First-principles data

In2PAs (R-3m) by PBE → lattice constant a 3.973 Å, lattice constant c 19.76 Å, density 6.188 g/cm³, mean distance to the nearest neighbour 2.800 Å, shortest distance from In to another atom 2.776 Å
AgIn2Sn2 (I4mm), -1.5% biaxial strain in the (001) plane by r2SCAN (remark: doubtful: this method may have relaxed the cell to another structure than the given one) → density of states within about 0.2 eV of the Fermi level 0.419 states/eV per atom, energy relative to the unstrained cell -0.731 meV/atom, mean in-plane stress, positive in tension -0.182 GPa